{"compound": "BiTeI", "space_group": "P3m1", "system": "two-dimensional crystal, 1 layer", "method": "LDA", "cleavage energy [J/m2]": 0.20}
{"compound": "WSSe", "space_group": "R3m", "system": "sheet, 1 layer", "method": "PET-OMAD-S+D3(BJ) (machine-learned potential)", "cleavage energy [J/m2]": 0.93}
{"compound": "WS2", "space_group": "P63/mmc", "system": "sheet, 1 layer", "method": "LDA", "cleavage energy [J/m2]": 0.20}
{"compound": "SbAsI6", "space_group": "R3", "system": "sheet, 1 layer", "method": "PBE+D3(BJ)", "cleavage energy [J/m2]": 0.22}